Within PBE, RbGeCl₃ (P2₁/m) (remark: doubtful) is found to have a harmonic average of the effective mass of holes over crystal directions of 1.840 m_e.